Q: What does DD-PBE0 on HSE06 geometries give for F on N's site next to In on Ga's site in wurtzite GaN (P63mc) (charge +1, spin 1/2, about Cs symmetry, nucleus: N with 3 Ga at 1.92 Å and 1 In at 2.12 Å, 2.12 Å from the atom with the most spin) (remark: this charge is never the stable one)?
A: The a_iso(¹⁴N) is 26.0 MHz, the dipolar hyperfine coupling T of ¹⁴N (A∥ = A_iso + 2T) is 4.01 MHz, the e²Qq/h (¹⁴N) is -0.28 MHz and the Voronoi spin population of the atom is 0.082 electrons.

Q: What does r²SCAN on HSE06 geometries give for the Zr-Ge pair (Zr_Al–Ge_Al) in w-AlN (charge -1, spin 1/2, about Cs symmetry, nucleus: N with 3 Al at 1.85 to 1.89 Å and 1 Zr at 2.14 Å, 2.14 Å from the atom with the most spin, mean of 2 alike) (remark: in a test radical the isotropic part was over 25% off the all-electron value)?
A: The a_iso(¹⁴N) is 2.23 MHz and the dipolar hyperfine coupling T of ¹⁴N (A∥ = A_iso + 2T) is 1.51 MHz.